Computed values

r2SCAN+rVV10 run on AlBiBa2Se5 [Cmc21] finished: ΔE_hull = 0.0 meV atom⁻¹, E_coh = 4.23 eV atom⁻¹, crystallographic density Dx = 5.64 g/cm3, formation energy per atom including spin-orbit coupling = -1.502 eV atom⁻¹